Simulation summary

We ran r2SCAN+rVV10 on a freestanding (100)-oriented nonpolar Pbcn ZrO2 thin film with a thickness of 6 cation layers (indexing cell 5.0 × 5.6 × 5.2 Å, biaxial strain: -1.5%, adsorbates: none) (remark: not checked against measurements; the Pbcn crystal isn't quite a minimum; the film left that phase as it relaxed, and what it became depends on the search) and found that its (E_slab − N·E_bulk)/(2A), with E_bulk at the same strain as the slab is 1.569 J/m^2, its total energy referenced to the zero-strain bulk monoclinic phase (space group P21/c) is 602.3 meV per cation and its absolute value of the vacuum-level discontinuity across the film is 0.01 eV.